Calculated properties

TM run on monoclinic HgCd2SeTe2 (C2), Vac(Se)[0], 24-atom supercell, elemental reference states (remark: doubtful: it includes the strain energy of another functional's geometry) finished: formation energy = 2.26 eV
PET-MAD-S 1.6 (machine-learned potential) run on tetragonal SnGe7 (P-4m2), Vac(Ge)[0] (site 2 of 4), supercell of 32 atoms, under germanium-rich conditions finished: formation energy = 1.76 eV
PET-OMat-S (machine-learned potential) run on tetragonal In5AgCa2 (I4/mmm), In(i)[0], 32-atom supercell, elemental reference states finished: formation energy = -0.49 eV
PBEsol run on ZnB2CrO6 (No. 148), neutral boron antisite on the zinc site, 40-atom cell, from the pure elements finished: formation energy = 0.02 eV
PBEsol run on cubic Ag5La (F-43m), N(i)[0], supercell of 24 atoms, under lanthanum-rich conditions finished: formation energy = 1.21 eV
vdW-DF2 run on trigonal Ti2NbSi2C5 (P3m1), Vac(C)[0] (next to 3 Nb and 1 Si), 30-atom supercell, elemental reference states (remark: doubtful: it includes the strain energy of another functional's geometry) finished: formation energy = 0.31 eV
r2SCAN run on monoclinic Sc8C5 (C2/m), Vac(C)[0] (site 1 of 3), supercell of 26 atoms, under scandium-rich conditions finished: formation energy = -0.63 eV
LDA run on rhombohedral ZnPd4Ti2Mg (R-3m), Vac(Zn)[0], 32-atom supercell, elemental reference states (remark: doubtful: it includes the strain energy of another functional's geometry) finished: formation energy = 2.61 eV